First-principles data

Calculations on Ti$_{8}$Mo$_{2}$Fe (C2/m) with r2SCAN yield a mean spins by Hirshfeld partitioning (Fe) of 1.15 μB.

With r2SCAN, we obtain for Sc$_{6}$MnAl$_{2}$ (P-62m) a mean spins by Hirshfeld partitioning (Mn) of 3.58 μB.

With r2SCAN, we obtain for TiCoRhZn (F-43m) a mean spins by Hirshfeld partitioning (Co) of 0.90 μB.

With r2SCAN, we obtain for ScMg2Co (P4mm) a mean spins by Hirshfeld partitioning (Co) of 1.16 μB.

With r2SCAN, we obtain for Ti2CrGa (P4/mmm) a mean spins by Hirshfeld partitioning (Cr) of 1.05 μB.

With r2SCAN, we obtain for Sc$_{3}$FeGa$_{3}$Ge$_{2}$ (P-62m) (remark: The state that began with all its spins parallel has lost its moments, and lies 54 meV per spin above this order in r2SCAN, which is far less than parallel spins do in the model. So its spins don't follow the model, and none of these values can be relied on) a mean spins by Hirshfeld partitioning (Fe) of 1.56 μB.

With r2SCAN, we obtain for Ti$_{4}$CrAl$_{3}$ (P4/mmm) a mean spins by Hirshfeld partitioning (Cr) of 0.83 μB.

With r2SCAN, we obtain for Y2TiCo2 (Immm) a mean spins by Hirshfeld partitioning (Co) of 0.84 μB.

Calculations on Zr$_{2}$FeAg (P4/mmm) with r2SCAN yield a mean spins by Hirshfeld partitioning (Fe) of 1.75 μB.

Calculations on Sc$_{2}$Co$_{2}$Ge (Immm) with r2SCAN yield a mean spins by Hirshfeld partitioning (Co) of 0.96 μB.

With r2SCAN, we obtain for Mo5Cr (Cmmm) a mean spins by Hirshfeld partitioning (Cr) of 1.34 μB.

Calculations on Rb$_{3}$Cu$_{2}$PdCl$_{9}$ (P-3m1) with r2SCAN yield a mean spins by Hirshfeld partitioning (Pd) of 0.45 μB.

Calculations on Ti$_{4}$CrBi$_{2}$ (I4/mcm) with r2SCAN yield a mean spins by Hirshfeld partitioning (Cr) of 1.12 μB.

With r2SCAN, we obtain for Y$_{5}$Co$_{2}$ (C2/c) a mean spins by Hirshfeld partitioning (Co) of 0.80 μB.

Calculations on Sc$_{4}$CoRh$_{2}$ (R-3m) with r2SCAN yield a mean spins by Hirshfeld partitioning (Co) of 1.07 μB.

With r2SCAN, we obtain for Sc$_{3}$TiCo$_{2}$ (Cmcm) a mean spins by Hirshfeld partitioning (Co) of 0.39 μB.